According to DFT-HSE06, tetragonal Sr2Ni3ZnGa4 (No. 115) (remark: doubtful: it relaxed to a cell whose proportions differ from the given one's by over 8%) has a calculated band gap of 0.00 eV.
At the B3LYP level, Al4Se4BrClI2 (P1) shows a calculated band gap of 3.32 eV.
At the DFT-PBEsol level, tetragonal HfCo2Sn (No. 123) shows a calculated band gap of 0.00 eV.
According to r²SCAN+rVV10, monoclinic NbMoW4CN5 (No. 6) has a calculated band gap of 0.00 eV.
At the DFT-PBEsol level, Ti2GaN (P63/mmc) (+2.25% uniaxial strain along [0001], other dimensions held) shows a calculated band gap of 0.00 eV.
At the DFT-PBEsol level, Ba4Pd (Fdd2) (on the lattice of Ba4Ni) shows a calculated band gap of 0.00 eV.
According to DFT (LDA), rhombohedral Cu5InF8 (No. 166) has a calculated band gap of 0.00 eV.
According to DFT (LDA), rhombohedral TaTiAl10 (No. 148) ((11-20) plane strained biaxially by -0.5%) has a calculated band gap of 0.00 eV.
According to DFT-PBEsol, rhombohedral LaCuAl4Ge2 (No. 166) has a calculated band gap of 0.00 eV.
At the WC level, tetragonal Ba2NiGe2O7 (No. 113) shows a calculated band gap of 0.00 eV.
According to PBEsol+DMFT, YNi2Mg3 (P6/mmm) has a calculated band gap of 0.00 eV.
At the HISS level, tetragonal LuAuP2 (No. 129) shows a calculated band gap of 0.00 eV.